[PBEsol on HSE06 geometries] C (Fd-3m), O on C's site, charge -1, spin 1/2, about Cs symmetry, nucleus: C with 4 C at 1.53 to 1.55 Å, 2.34 Å from the atom with the most spin: ¹³C Fermi contact term a = 14.1 MHz, ¹³C anisotropic hyperfine parameter b (A∥ = a + 2b) = 1.71 MHz, net spin within the atom's Voronoi cell = 0.015 electrons
[DD-PBE0 on HSE06 geometries] 4H-SiC (P63mc), As on Si's site next to a vacancy of C, 4H polytype, charge 0, spin 1/2, on the hexagonal site of Si and the quasi-cubic site of C, about Cs symmetry, nucleus: C with 4 Si at 1.87 to 1.90 Å, 1.88 Å from the atom with the most spin, mean of 2 alike: ¹³C Fermi contact term a = 26.3 MHz, ¹³C anisotropic hyperfine parameter b (A∥ = a + 2b) = 3.48 MHz, net spin within the atom's Voronoi cell = 0.040 electrons